Computed values

Compound	System	Functional	Remark	Core-level W 4f7/2 binding energy (from the Fermi level, calibrated to one measured line) [eV]	Core-level W 4f7/2 binding-energy shift (relative to the substrate's own line) [eV]	Initial-state part of the W 4f7/2 shift (relative to the substrate's own line) [eV]	Final-state (screening) part of the W 4f7/2 shift (relative to the substrate's own line) [eV]
pristine W(110)	surface W atom (bonded to 10 W, and to Cl and Ti of the adsorbate; level with the adsorbate-free surface's top heavy atom; one of 4 alike) beside reacted TiCl4 (split into Cl2Ti (on W) and 2 × Cl (on W)), coverage 0.88 × 10¹⁴ cm⁻²	r2SCAN ΔSCF on r2SCAN+rVV10 geometries	its lab check passed, but had no case like this; other products may be lower	31.10	-0.29	-0.18	-0.11